Compound & Space group & System & Functional & Calculated minimum direct band gap [eV] \\
\hline
trigonal BaCdO$_{2}$ & P3$_{1}$21, trigonal & keeping the BaZnO$_{2}$ lattice & HSE06 & 3.329 \\
Hf2SnTiO8 & Cmm2 & - & revPBE0 & 4.880 \\